DFT results

## Cu2GdI5 (space group C2/c)
r2SCAN results
net magnetization: 0.88 Bohr magnetons per atom

## Fe4Cu2Tl4O9 (space group P-1)
r2SCAN+rVV10 results
net magnetization: 0.00 Bohr magnetons per atom

## Ta4FeNiB4 (space group P4/mnc)
r2SCAN results
calculated density: 13.09 g/cm³
cohesive energy: 7.29 eV per atom
density of states at the Fermi energy: 0.357 per eV per atom

## NbFeCl8 (space group Cmcm)
r2SCAN+U+rVV10 results
calculated density: 2.69 g/cm³
energy relative to the most stable decomposition products: 39 meV/atom

## Li2CuCl4 (Kochi's catalyst) (space group C2/m)
r2SCAN results
calculated density: 2.71 g/cm³
energy relative to the most stable decomposition products: 10 meV/atom
cohesive energy: 3.24 eV per atom

## Al3Mo4Tb2B6 (space group R-3m)
PBE results
enthalpy of formation: -0.58 eV per atom

## Co4Fe2TiSi (space group R-3m)
r2SCAN results
highest magnetic moment on any atom: 3.06 μB
magnetisation μ_0M: 1.44 T
spin polarization ratio at the Fermi energy (absolute value): 8 %
ferromagnetic stabilization energy relative to the lowest competing magnetic order: 53 meV per magnetic atom

## CrWSi (space group Cmcm)
r2SCAN results
bulk modulus: 252 GPa

## IrOsYbB2 (space group C2/c)
r2SCAN results
bulk modulus: 197 GPa

## RbFeMo2O8 (space group P-3m1)
r2SCAN+U results
calculated density: 3.63 g/cm³
energy relative to the most stable decomposition products: -9 meV/atom

## Al2RuTh (space group Cmcm)
r2SCAN results
net magnetization: 0.00 Bohr magnetons per atom

## post-spinel V2NaO4
r2SCANh results
calculated VBM–CBM gap: 0.00 eV